Simulation summary

Within vdW-DF-cx, Pt substituting for Ru (5-fold site) in LaRu2Sb2 in Cmme (1 in 12) (remark: doubtful: it includes the strain energy of another functional's geometry) is found to have a substitutional energy of -1.2 eV.
Neutral Cu_i in MgMn2Cl6 in C2/m, No. 12 (periodic cell with 36 atoms) was studied in hybrid DFT (HSE06) (remark: not the ground state), where its calculated widest band gap in the vicinity of the Fermi level equals 3.660 eV, its calculated energy separation between the highest filled and lowest empty states equals 0.450 eV, its total spin magnetic moment of the cell equals 39 μ_B and its maximum site-projected spin moment equals 4.601 μ_B.
Within optB86b-vdW, a 2D sheet of AgBrCl in Cm, No. 8 (number of layers: 2) (remark: doubtful) is found to have a work function Φ of 6.4 eV.
Neutral Vac_Al in Ti4GaAlN2 in P-6m2, No. 187 (periodic cell with 32 atoms) was studied in r2SCAN+SOC, where its DOS within ~0.4 eV of EF equals 0.507 states/eV per atom.
Within HSE12s, a film, in (111) orientation, of K2VBr6 (slab thickness of about 12 Å, indexed in the ordered cell, K atoms nearest the surface replaced with Rb) is found to have a maximum site-projected spin moment of 1.103 μ_B.
Ti7PtC5 in Cm (far pair) was studied in OFR2, where its DOS within ~0.4 eV of EF equals 0.551 states/eV per atom.
Neutral Y_Pd in YPd4Zn8 in C2/m, No. 12 (periodic cell with 26 atoms) was studied in N12, where its DOS within ~0.4 eV of EF equals 0.439 states/eV per atom.
Within DFT (PBEsol), Sc4TiO4Se4 in C2/m, No. 12 is found to have a cell volume per atom of 16 Å3/atom.
The (100) surface of Ni8Cu3 in C2/m (11.3 Å film) was studied in DFT (r2SCAN), where its DOS within ~0.2 eV of EF equals 1.065 states/eV per atom, its spin polarization near the Fermi level equals -71.52 % and its maximum site-projected spin moment equals 0.880 μ_B.
Within DFT-LDA, Sb_S (site 2 of 7) in Ta3WS7Se in Cm, No. 8 (substitution level 1/21) is found to have a DOS within ~0.4 eV of EF of 0.508 states/eV per atom.
Cl_N (site 3 of 4) in Ta3W3C2N4 in P3m1, No. 156 (substitution level 1/16) was studied in r2SCAN+rVV10, where its DOS within ~0.4 eV of EF equals 0.228 states/eV per atom.
Mn_Sc in LaScAl2 in Fm-3m, No. 225 (substitution level 1/8) was studied in PBEsol+DMFT, where its largest local d moment surviving at long times in the paramagnet equals 3.878 μ_B and its largest instantaneous d-shell magnetic moment equals 3.961 μ_B.
The (010) surface of Sc5SbSe4 in Immm (9.7 Å film) was studied in BEEF-vdW, where its DOS within ~0.2 eV of EF equals 0.804 states/eV per atom.
In4Sb4Se3S in Cm, No. 8 was studied in HSE06+D3, where its calculated band gap equals 1.5 eV.
Neutral Li_i in stillwellite-type lead borophosphate (24-atom host supercell, chemical potentials taken from the elemental phases) was studied in DFT (r2SCAN), where its formation energy E_f equals 0.6 eV.
Within HSE06@PBE, the (100) surface of Zn3SSeTe in Imm2 (8.1 Å film) is found to have an E_vac − E_CBM of 3.4 eV.